DFT results

[HSE06] wurtzite aluminum nitride (P6_3mc), N-site As (As_N), charge +1, spin 1/2, about C3v symmetry, nucleus: Al with 4 N at 1.86 to 1.93 Å, 4.77 Å from the atom with the most spin, mean of 3 alike (remark: the sign means little, as η is near 1): e²qQ/h of ²⁷Al = -5.94 MHz, electric field gradient asymmetry parameter = 0.96
[HSE06] α-alumina (R-3c), Al-site Mg (Mg_Al), charge 0, spin 1/2, about C1 symmetry, nucleus: Al with 6 O at 1.85 to 1.95 Å, 1.94 Å from the atom with the most spin: e²qQ/h of ²⁷Al = 4.32 MHz, electric field gradient asymmetry parameter = 0.59, spin density integrated over the atom's Voronoi cell = -0.005 electrons, s contribution to the site's PAW-sphere spin magnetisation = -0.002 electrons, integrated p spin density inside the atomic PAW sphere = -0.004 electrons, d-orbital spin population in the atom's PAW sphere = -0.001 electrons